We ran r2SCAN on Au6Zn [R-3m, No. 166] and found that its interband contribution to ε2 at 0.5 eV is 37, its interband contribution to ε2 at 0.75 eV is 8.2, its interband contribution to ε2 at 1 eV is 3.4, its interband contribution to ε2 at 1.25 eV is 2.0, its interband contribution to ε2 at 1.5 eV is 1.3 and its interband contribution to ε2 at 2 eV is 1.2.
We ran r2SCAN on HfPt4Al3 [R-3m, No. 166] and found that its interband contribution to ε2 at 3 eV is 7.9 and its interband contribution to ε2 at 5 eV is 6.7.
We ran r2SCAN on YIr2CuB [P4/mmm, No. 123] and found that its interband contribution to ε2 at 3 eV is 19 and its interband contribution to ε2 at 5 eV is 9.2.
We ran r2SCAN+rVV10 on TiMo2Se2S4 [P3m1] and found that its interband contribution to ε2 at 0.5 eV is 6.7, its interband contribution to ε2 at 0.75 eV is 9.1, its interband contribution to ε2 at 1 eV is 3.3, its interband contribution to ε2 at 1.25 eV is 3.2, its interband contribution to ε2 at 1.5 eV is 5.5 and its interband contribution to ε2 at 2 eV is 4.2.
When MnP-type molybdenum monoarsenide is calculated with r2SCAN, the interband contribution to ε2 at 3 eV is 15 and the interband contribution to ε2 at 5 eV is 16.
When Y2RuPt [P4/mmm, No. 123] is calculated with r2SCAN, the interband contribution to ε2 at 0.5 eV is 84, the interband contribution to ε2 at 0.75 eV is 48, the interband contribution to ε2 at 1 eV is 30, the interband contribution to ε2 at 1.25 eV is 20, the interband contribution to ε2 at 1.5 eV is 14 and the interband contribution to ε2 at 2 eV is 11.
We ran r2SCAN on Y2AgZnAs2O2 [P-4m2, No. 115] and found that its interband contribution to ε2 at 3 eV is 1.7 and its interband contribution to ε2 at 5 eV is 11.
When Ni5RuPt4 [P4/mmm, No. 123] is calculated with r2SCAN, the interband contribution to ε2 at 3 eV is 13 and the interband contribution to ε2 at 5 eV is 4.9.
We ran r2SCAN on Sr2NiAgAs2 [P-6m2] and found that its interband contribution to ε2 at 3 eV is 9.1 and its interband contribution to ε2 at 5 eV is 6.4.
When SrAs2 [Pnma] is calculated with r2SCAN+rVV10, the interband contribution to ε2 at 0.5 eV is 12, the interband contribution to ε2 at 0.75 eV is 10, the interband contribution to ε2 at 1 eV is 5.2, the interband contribution to ε2 at 1.25 eV is 4.3, the interband contribution to ε2 at 1.5 eV is 5.1 and the interband contribution to ε2 at 2 eV is 6.1.
When Zr2Rh2Al [Immm, No. 71] is calculated with r2SCAN, the interband contribution to ε2 at 0.5 eV is 51, the interband contribution to ε2 at 0.75 eV is 46, the interband contribution to ε2 at 1 eV is 37, the interband contribution to ε2 at 1.25 eV is 25, the interband contribution to ε2 at 1.5 eV is 23 and the interband contribution to ε2 at 2 eV is 16.
When Y3Zr3TaN8 [R-3m] is calculated with r2SCAN, the interband contribution to ε2 at 0.5 eV is 5.9, the interband contribution to ε2 at 0.75 eV is 1.5, the interband contribution to ε2 at 1 eV is 1.1, the interband contribution to ε2 at 1.25 eV is 3.2, the interband contribution to ε2 at 1.5 eV is 2.5 and the interband contribution to ε2 at 2 eV is 0.73.